amorphous SiO2 film surface with an areal OH density of 4.1/nm², reaction O-H* + MoF6 → O-MoF5* + HF at a full inhibitor layer of ethanol (bound by EtOH + OH* → C2H5O* + H2O; 3.4 per nm²), surface cell area 1.45 nm², p = 10 Pa / transition-state theory on rev-vdW-DF2//r²SCAN+rVV10 (remark: not checked against measurements; one patch of a glass that a learned potential made; the slab has a lower form; with estimated vibrations) / log10 of the net rate per site in s⁻¹, ignoring competing reactions (250 °C) -13.3 / log10 of the net rate per site in s⁻¹, ignoring competing reactions (400 °C) -10.4 / log10 of the net rate per site in s⁻¹, ignoring competing reactions (550 °C) -8.5
amorphous HfO2 film surface with an areal OH density of 6.7/nm², reaction O-H* + Hf(MeCp)2Me2 → O-Hf(MeCp)2Me* + CH4 (Hf(MeCp)2Me2 = dimethylbis(methylcyclopentadienyl)hafnium) at a full inhibitor layer of bis(dimethylamino)dimethylsilane (bound by SiMe2(NMe2)2 + H* → SiC4H12N* + C2H7N; 1.7 per nm²), surface cell area 1.19 nm², p = 10 Pa / transition-state theory on rev-vdW-DF2//r²SCAN+rVV10 (remark: not checked against measurements; crowded by its periodic images; one patch of a glass that a learned potential made; with estimated vibrations) / log10 of the net rate per site in s⁻¹, ignoring competing reactions (150 °C) -19.0 / log10 of the net rate per site in s⁻¹, ignoring competing reactions (250 °C) -16.0 / log10 of the net rate per site in s⁻¹, ignoring competing reactions (350 °C) -13.9
bare W(110), reaction Mo(MeCp)(CO)2(NO) → O* + C8H7MoNO2* (Mo(MeCp)(CO)2(NO) = dicarbonyl(methylcyclopentadienyl)(nitrosyl)molybdenum) at a full inhibitor layer of bis(dimethylamino)dimethylsilane (bound by SiMe2(NMe2)2 → SiC4H12N* + C2H6N*; 1.3 per nm²), less one molecule per cell,, 1.48 nm² cell, gas at 10 Pa / transition-state theory on rev-vdW-DF2//r²SCAN+rVV10 (remark: not checked against measurements; an upper limit; with estimated vibrations) / log10 of the net rate per site in s⁻¹, ignoring competing reactions (150 °C) 4.2 / log10 of the net rate per site in s⁻¹, ignoring competing reactions (250 °C) 4.2 / log10 of the net rate per site in s⁻¹, ignoring competing reactions (350 °C) 4.1
amorphous Al2O3 film surface with an areal OH density of 7.2/nm², reaction [C4H10N]* + MoO2Cl2 → Cl* + [C4H10N]MoO2Cl at a full inhibitor layer of butylamine (bound by BuNH2 + OH* → C4H10N* + H2O; 3.6 per nm²), surface cell area 1.11 nm², p = 10 Pa / transition-state theory on optB88-vdW//r²SCAN+rVV10 (remark: not checked against measurements; from a constrained structure, not a true saddle; one patch of a glass that a learned potential made; the separated products may be too high; the slab has a lower form; with estimated vibrations) / log10 of the net rate per site in s⁻¹, ignoring competing reactions (250 °C) -6.2 / log10 of the net rate per site in s⁻¹, ignoring competing reactions (400 °C) -5.0 / log10 of the net rate per site in s⁻¹, ignoring competing reactions (550 °C) -4.2
NH2/NH-terminated amorphous Si3N4 (4.3 NH2/nm², 4.3 NH/nm²), reaction pyrrole → NC4H4* + H* (by N-H scission, opening one of the surface's Si-N bonds), surface cell area 1.16 nm², p = 10 Pa / transition-state theory on rev-vdW-DF2//r²SCAN+rVV10 (remark: this method missed its lab check on sticking probabilities; a lower path may exist; its edge-sharing tetrahedra may be unusually reactive; one patch of a glass that a learned potential made; the product can fall back, so it assumes a further step that takes 1 s; the slab has a lower form) / log10 of the net rate per site in s⁻¹, ignoring competing reactions (150 °C) -8.4 / log10 of the net rate per site in s⁻¹, ignoring competing reactions (250 °C) -8.1 / log10 of the net rate per site in s⁻¹, ignoring competing reactions (350 °C) -8.8 / log10 of the net rate per site in s⁻¹, ignoring competing reactions (450 °C) -9.4
clean (0001) facet of Ru, reaction Ru(EtCp)2 → C14H17Ru* + H* (by C-H scission; Ru(EtCp)2 = bis(ethylcyclopentadienyl)ruthenium) at a full inhibitor layer of butylamine (bound by BuNH2 → C4H10N* + ½ H2; 2.5 per nm²), less one molecule per cell,, surface cell area 1.57 nm², p = 10 Pa / transition-state theory on r²SCAN+rVV10 (remark: not checked against measurements; a higher saddle may lie on the way; an unconfirmed saddle; the inhibitors move aside, over an unknown barrier; with estimated vibrations) / log10 of the net rate per site in s⁻¹, ignoring competing reactions (150 °C) 4.2 / log10 of the net rate per site in s⁻¹, ignoring competing reactions (250 °C) 4.1 / log10 of the net rate per site in s⁻¹, ignoring competing reactions (350 °C) 4.1
bare Mo(110), reaction Ru(C6H6)(chd) → C12H13Ru* + H* (by C-H scission; Ru(C6H6)(chd) = (benzene)(1,3-cyclohexadiene)ruthenium), 1.12 nm² cell, gas at 10 Pa / transition-state theory on rev-vdW-DF2//r²SCAN+rVV10 (remark: this method missed its lab check on sticking probabilities; assumes that the H is carried off; crowded by its periodic images; the adsorbed molecule has a nearly broken bond) / log10 of the net rate per site in s⁻¹, ignoring competing reactions (150 °C) -1.7 / log10 of the net rate per site in s⁻¹, ignoring competing reactions (250 °C) 1.1 / log10 of the net rate per site in s⁻¹, ignoring competing reactions (350 °C) 3.0 / log10 of the net rate per site in s⁻¹, ignoring competing reactions (450 °C) 3.9